Within GGA-PBEsol, neutral Rh on the Cu site in RhCu (space group I41/amd, No. 141) (32-atom cell, Cu-rich growth conditions) is found to have a formation energy of -0.25 eV. NbCr3C4 (space group Pm-3m, No. 221) was studied in BEEF-vdW (remark: doubtful), where its volume equals 9.6 Å³/atom. Zr3Sc5Pb8 (space group Cm, No. 8) was studied in SCAN (remark: doubtful: it includes the strain energy of another functional's geometry), where its energy of mixing from ScPb and ZrPb in the Pnma structure equals -3.158 meV/atom. Within DFT-LDA, a Ti substitutional on Pd in cubic PdSe2 (1 in every 8 substituted) (remark: doubtful: it includes the strain energy of another functional's geometry) is found to have a substitution energy of -1.79 eV. A Ge substitutional on N (site 2 of 2) in orthorhombic ZnSiN2 (space group Pna21, No. 33) (1 in every 16 substituted) was studied in RS-DDH (remark: doubtful), where its calculated widest gap near the Fermi level equals 1.472 eV. The (100) surface plane of Cs2TeCl4Br2 (space group I4/mmm, No. 139) (15.1 Å slab) was studied in GGA-PBEsol, where its electron affinity equals 4.00 eV. A Pb substitutional on Zr in Zr3O (space group P6322, No. 182) (1 in every 18 substituted) was studied in PET-OMAD-S (machine-learned potential), where its substitution energy equals 0.77 eV. Within PET-OMAD-S (machine-learned potential), La3Zn2Ga (space group Cmmm, No. 65) (remark: doubtful: it relaxed to a cell whose proportions differ from the given one's by over 8%; without LO-TO splitting) is found to have a highest zone-center phonon of 142 cm-1. Within DFT-LDA, a (010) surface slab of Ba5ZnIn2 (thickness ≈ 7 Å, indices referred to the ordered cell, La substituted for the outermost Ba) is found to have a work function of 2.79 eV. ordered AgCd0.5Hg1.5AlS4 (space group C2, No. 5) was studied in HSE, where its volume equals 23.9 Å³/atom. Within SG4, a Si substitutional on Sb in La2YSb2 (space group P4/mbm, No. 127) (1 in every 16 substituted) (remark: doubtful: it includes the strain energy of another functional's geometry) is found to have a substitution energy of 0.88 eV. The (110) surface of InGaAsSb (space group P2221) (4.3 Å film) was studied in PBEsol+D3(BJ), where its electron affinity equals 3.65 eV. Within PET-OMAD-S (machine-learned potential), a neutral vacancy on the Se sublattice in Ge7S3SeTe3 (space group P1, No. 1) (70-atom supercell, referenced to the pure elements) (remark: doubtful) is found to have a formation energy of 1.51 eV. MnFe2Co2 (space group P3m1, No. 156) was studied in GAM (remark: doubtful: it includes the strain energy of another functional's geometry), where its formation energy equals 0.46 eV/atom. Within r2SCAN+SOC, CaBi2F8 (space group I4/mmm, No. 139) (remark: doubtful: it includes the strain energy of another functional's geometry) is found to have a formation energy of -2.87 eV/atom. Hf3Ru4Al (space group R-3m, No. 166) was studied in r2SCAN+D3(BJ)+SOC, where its density of states within about 0.4 eV of the Fermi level equals 0.403 states/eV per atom. Within HSE, famatinite-type Cu3SbSe4 (remark: doubtful: the average over energy may be far from the value at the Fermi level itself, and can even change the other way) is found to have a density of states within about 0.4 eV of the Fermi level of 0.117 states/eV per atom. Ti4RuIr7Al4 (space group I41/amd, No. 141) (well-separated dopants) was studied in GGA-PBEsol, where its density of states within about 0.4 eV of the Fermi level equals 0.303 states/eV per atom and its interaction energy of the pair (negative for attraction) equals 0.008 eV. A free-standing 2D crystal of ordered Hf0.5Zr0.5SSe (space group P21/m, No. 11) (N = 2 layers) was studied in HISS, where its calculated smallest direct gap equals 1.836 eV. TiBr2 (space group C2/m, No. 12) was studied in HSE06+D3(BJ) (remark: doubtful: the cells may be in different spin or electronic states, so their differences needn't come from the stated change), where its calculated widest gap near the Fermi level equals 0.678 eV. Within r2SCAN+rVV10, the (010) surface plane of Tl3ClBr2 (space group Immm, No. 71) (13.0 Å slab) is found to have an electron affinity of 2.52 eV. Within r²SCAN, the (010) surface plane of Ag2SnSSe2 (space group Cmc21, No. 36) (7.2 Å slab) is found to have a calculated smallest direct gap of 1.040 eV. Within GGA-PBEsol, an Y substitutional on La in BaLa2ZnS5 (space group I4/mcm, No. 140) (1 in every 8 substituted) is found to have a substitution energy of 0.42 eV. A neutral Zr vacancy (next to 3 C) in Zr3InCN (space group P-3m1) (36-atom cell) was studied in GGA-PBEsol, where its density of states within about 0.4 eV of the Fermi level equals 0.434 states/eV per atom. Neutral Hg on the Zn site (site 1 of 2) in ordered Mg0.2Hg0.4Zn0.4Te (space group Cm, No. 8) (30-atom supercell, referenced to the pure elements) was studied in r2SCAN+SOC (remark: doubtful: it includes the strain energy of another functional's geometry), where its formation energy equals 0.55 eV. Within TM, a neutral vacancy on the Hf sublattice (site 1 of 3) in Hf5In3 (space group Cmmm, No. 65) (calculated in a cell of 32 atoms) is found to have a density of states within about 0.4 eV of the Fermi level of 0.819 states/eV per atom. Within GGA-PBEsol, PbZnCd2SSe3 (space group Pm, No. 6) is found to have a mean electronic relative permittivity of 8.065 and a long-wavelength refractive index (mean over directions) of 2.840. Within r²SCAN, the (100) surface plane of GaTaO4 (space group C2/m, No. 12) (6.0 Å slab) is found to have an ionization potential of 4.78 eV. Within HSE, CaMnF5 (space group C2/c, No. 15) (remark: not the ground state; doubtful) is found to have a calculated widest gap near the Fermi level of 3.013 eV. Within DFT-LDA, a neutral vacancy on the Y sublattice in YMnRuC2 (space group I-4m2, No. 119) (25-atom supercell, referenced to the pure elements) (remark: doubtful: it includes the strain energy of another functional's geometry) is found to have a formation energy of 3.97 eV. The (10-10) surface plane of PtCu4Ga (space group P-3m1, No. 164) (3.6 Å slab) was studied in r²SCAN, where its mean distance to the nearest neighbour equals 2.398 Å, its distance between the film's outermost nuclei equals 2.465 Å and its shortest distance between two atoms equals 2.332 Å. Within HSE, an Al substitutional on Pt in LaPt2PdSi2 (space group C2/m, No. 12) (1 in every 8 substituted) is found to have a density of states within about 0.4 eV of the Fermi level of 0.355 states/eV per atom.